formula  symmetry  functional  result
BaSrPtAu  P3m1  r²SCAN  interband contribution to ε_2 at 0.5 eV 10; interband contribution to ε_2 at 0.75 eV 21; interband contribution to ε_2 at 1 eV 14; interband contribution to ε_2 at 1.25 eV 12; interband contribution to ε_2 at 1.5 eV 11; interband contribution to ε_2 at 2 eV 7.1
Ba2Pd3ZnGe4  P-4m2  r²SCAN  interband contribution to ε_2 at 0.5 eV 65; interband contribution to ε_2 at 0.75 eV 42; interband contribution to ε_2 at 1 eV 26; interband contribution to ε_2 at 1.25 eV 19; interband contribution to ε_2 at 1.5 eV 20; interband contribution to ε_2 at 2 eV 12
Mo₆Ta₅Zr  #71  r²SCAN  interband contribution to ε_2 at 3 eV 19; interband contribution to ε_2 at 5 eV 17
vanadium aluminum carbide  #166  r²SCAN  interband contribution to ε_2 at 3 eV 15; interband contribution to ε_2 at 5 eV 11
Al₃CuIr₂Sc₃  #189  r²SCAN  interband contribution to ε_2 at 0.5 eV 49; interband contribution to ε_2 at 0.75 eV 42; interband contribution to ε_2 at 1 eV 42; interband contribution to ε_2 at 1.25 eV 28; interband contribution to ε_2 at 1.5 eV 22; interband contribution to ε_2 at 2 eV 22
BiPbPd₂  #8  r²SCAN  interband contribution to ε_2 at 3 eV 13; interband contribution to ε_2 at 5 eV 7.2
In₂Pd₂Ba  #12  r²SCAN  interband contribution to ε_2 at 3 eV 6.0; interband contribution to ε_2 at 5 eV 4.8
BaPdAuSn2  P4/nmm  r²SCAN  interband contribution to ε_2 at 3 eV 5.6; interband contribution to ε_2 at 5 eV 6.5